{"formula": "the first transition state in the aqueous cleavage of the Sc-N bond of Sc(OH)2(H2O)-NHSc(OH)2(H2O) (a cluster model of ScN) by HF2⁻", "case": "3 further explicit waters, etchant at 1 mol/L, a path on which the metal first binds the new group; at this point: Sc-F forms", "xc": "ωB97M-V/SMD//B3LYP-D4", "Sc–N(leaving group) Wiberg bond index": 0.49, "q_IAO(central Sc) [e]": 1.37, "IAO charge q(N) of the leaving atom [e]": -1.00, "Wiberg index for the partially formed Sc-F bond": 0.12}